DFT results

Compound	Space group	System	Theory	Remark	Result
alpha-Al₂O₃	R-3c	defect pair of nitrogen replacing oxygen and hafnium replacing aluminum, q = 0	r²SCAN	-	net atomic charge from Bader analysis for one O atom 3.1 Å from the center of the defect -1.68 e; mean Bader charge per atom for 2 O atoms lying 3.2 Å from the defect center -1.67 e; net atomic charge from Bader analysis for one O atom 3.6 Å from the center of the defect -1.68 e; net atomic charge from Bader analysis for one O atom 3.7 Å from the center of the defect -1.68 e; net atomic charge from Bader analysis for one O atom 5.6 Å from the center of the defect -1.68 e
a-In-Zn-O (cation ratio In:Zn = 1:2)	-	O atom (bonded to 1 In and 3 Zn; 2.45 Å from the defect) at an O vacancy holding two H (charge +2; as one H on metal and a hydroxyl; the missing O was bonded to 1 In and 3 Zn; nearest metals Zn at 1.7 Å, In at 1.9 Å, Zn at 2.2 Å, Zn at 2.7 Å and In at 3.3 Å)	r²SCAN	such values missed their lab check; a learned potential made the glass	¹⁷O NMR quadrupolar coupling parameter C_Q -2.98 MHz; electric-field-gradient (EFG) asymmetry η 0.54
HfZrO4	P-1	Re on Hf's site, an ordered alloy, in the growth that favours it most, with chemical potentials relative to the elements of 0 eV for Re and -6.48 eV for Hf	r²SCAN with HSE06 band edges	not checked against measurements	defect formation energy at the valence band maximum (q = -3) 15.42 eV; defect formation enthalpy with the Fermi energy at midgap 1.06 eV
H/Si(110) (H-capped everywhere but the reacting site)	-	band of the rock of SiH2 bonded to Cl and Ge (one mode per cell) at the reacting site after the step SiH2Cl2(g) → SiH2Cl* + Cl* (at two bonded surface atoms (bare Si and bare Ge)), cell covering 1.3 square nanometres	GGA-PBEsol	not checked against measurements; the product may have lower forms; rough, from few k-points	in-plane infrared intensity I_x + I_y per cell 0.4 km/mol
bare Ag(111)	-	ordered monolayer of the thiol C11H22S (R-SH → RS* + ½ H2, R = undec-10-enyl), 4.63 molecules per nm², 1 per cell	optB88-vdW on rev-vdW-DF2 geometries	this kind of calculation missed its lab check; without the metal adatoms that real thiolates bind; such changes were mostly too negative; noisy by about 0.05 eV	work function shift ΔΦ on coating -0.23 eV
pristine anatase TiO₂(101)	-	ordered monolayer of the carboxylic acid C8H8O2 (R-COOH → RCOO* + H*, R = benzyl, H* on a surface anion), grafting density 2.58 molecules/nm², 1 per simulation cell	rev-vdW-DF2	this kind of calculation missed its lab check; such changes were mostly too negative	work function change upon coating (vacuum level shift, no band bending) -1.29 eV
SiH₃SiH₂SiH₂* dissociating to SiH₂SiH₂* + SiH₃* on Mo/Si-terminated tetragonal MoSi₂ (110)	-	-	optB88-vdW//rev-vdW-DF2	the same calculation in rev-vdW-DF2 missed its lab check; a bond is so stretched that an adsorbate may be little more than its pieces	reaction barrier measured from the adsorbed reactant 0.37 eV
cubic diamond (C)	-	substitutional hafnium atom, charge state -1, S = 1/2, approximately D_2d symmetry	PBEsol on HSE06 geometries	-	net spin magnetization summed over all C sites 0.71 electrons; net spin magnetization summed over all Hf sites 0.29 electrons
interstitial H in amorphous In-Si oxide (In:Si = 14:1)	-	-	DD-PBE0	a learned potential made the glass; not checked against measurements; in r2SCAN it would probably ionise first at some sites	SD over sites of the lowest one-hop barrier, H moving among the metal atoms, q = -1 0.29 eV
wurtzite GaN	P63mc	interstitial Ta, net spin 1 μB at charge +4 and 0 μB at charge +3, in a metastable form at charge +4	HISS	the same atoms are lower as another defect; an unsure charge correction; such values missed their lab check	PL band width W(0 K) for electron capture by the +4 state 0.43 eV
a Ge dangling bond (backed by three Si) near the interface of SiO2 on relaxed Si0.75Ge0.25(001)	-	0.5 Å into the Si0.75Ge0.25 from interface 2, total charge +1, reaction: Ge-H + H in a bond of the channel → bare Ge + H2	r²SCAN	one path at one site in one model; may include a change elsewhere in the stack; the reactants have a lower arrangement; the same calculation in HSE06 missed its lab check	initial state (IS) energy with the zero set at the noninteracting neutral dangling bond, gas-phase H₂ and Si₀.₇₅Ge₀.₂₅ valence-band-edge hole -0.26 eV
β-Si₃N₄ (0001) facet functionalized with NH₂ at 6.0/nm² and NH at 6.0/nm²	-	N atom (in C12H30HfN3; bonded to 2 C and Hf; accepting an H bond from N; one of 3 alike) of the adsorbed product of the step N-H* + Hf(NEt2)4 → N-Hf(NEt2)3* + HNEt2, θ = 0.67 nm⁻²	r²SCAN ΔSCF on r²SCAN+rVV10 geometries	not checked against measurements; the product may have lower forms	initial-state part of the N 1s shift (relative to N bonded to 2 C and Hf in gaseous Hf(NEt2)4) -0.54 eV
α-cristobalite SiO₂(101) surface with 4.9 single silanol groups per nm²	-	band of the Si-O stretch of OH bonded to Si (one mode per cell) at the reacting site after the step O-H* + Ir(EtCp)(cod) → O-Ir(cod)* + EtCpH (cod = 1,5-cyclooctadiene), cell covering 1.6 square nanometres	rev-vdW-DF2	not checked against measurements; the product may have lower forms	IR band intensity per simulation cell (electric field along the surface normal) 38 km/mol
zincblende SiC	-	interstitial tantalum, in the lowest-lying minimum on its diffusion path	r²SCAN	not checked against measurements	relaxation volume (charge state +4, electron reservoir at the VBM) 17.6 Å³; trace of the relaxation volume tensor for q = +4, E_F at the CBM 15.8 Å³
pre-reactive complex of the gas-phase protonolysis reaction Ti(CH₃CH(CH₃)O)4 + N₂H₄ -> Ti(CH₃CH(CH₃)O)3(NH₂NH) + CH₃CH(CH₃)OH	-	spin-zero state	ωB97X-D3(BJ)	-	separation of the hydrogen and oxygen atoms between which the reaction forms a bond 2.11 Å; H–O Mayer BO (bond made in the reaction) 0.03
O_i near the SiO₂/GaN interfaces (polar faces of GaN)	-	0.2 Å into the GaN from interface 1, the Ga face, (0001), of GaN against SiO2, bonded to 4 Ga at charge +2, bonded to 3 Ga at charge -2	TASK	one site in one model; not converged with the cell's size; its depth differs with its charge; the same calculation in HSE06 missed its lab check	(0/-1) charge transition level above the VBM of GaN 1.06 eV; (-1/-2) charge transition level above the VBM of GaN 2.16 eV